When interstitial gallium atom at a 90° Shockley partial dislocation in Si (space group Fd-3m, cubic) (Burgers vector 1/6⟨112⟩, line along ⟨110⟩, glide plane (111), core structure: glide set, with the double-period reconstruction, one defect per 15.4 Å of line) is calculated with r2SCAN meta-GGA, the d_min(Ga–X) in bulk, X = any neighboring atom, charge state +1 is 2.48 Å and the Löwdin atomic charge on Ga in the bulk (q = +1) is -0.04 e.
When Ga on Si's site at the perfect screw dislocation in SiC (space group F-43m) (Burgers vector 1/2⟨110⟩, line along ⟨110⟩, core structure: glide set, reconstructed with a double period, one defect per 12.3 Å of line) is calculated with r2SCAN meta-GGA, the distance between Ga and its closest neighboring atom at the core, charge -1 is 2.00 Å, the Löwdin charge on Ga at the dislocation core in charge state -1 is 0.52 e, the distance r from the core center, most stable site, charge state -1 is 2.1 Å and the percentage excess in Voronoi volume, in the pristine core, at its preferred site in charge state -1 is 9.0 %.